Formula & Symmetry & System & Theory & Remark & Result \\
\hline
La3RuTe (lanthanum ruthenium telluride) & C2/m & (010) slab, 8.6 Å thin film & GGA-PBEsol & - & workfunction 2.99 eV \\
Ga3Al3PAs5 & P1 & point defect S_As (site 2 of 5), on 1 of 10 sublattice sites & PET-OMat-S (machine-learned potential) & - & ΔE_sub -0.26 eV \\
BaCaCdAs2 (barium calcium cadmium arsenide) & Cmc21 & (010) slab, 8.8 Å thin film & HSE & - & electron affinity 1.64 eV \\
strontium zincate (SrZnO2) & Pnma & - & vdW-DF-cx & doubtful: it includes the strain energy of another functional's geometry & E_f -2.37 eV/atom \\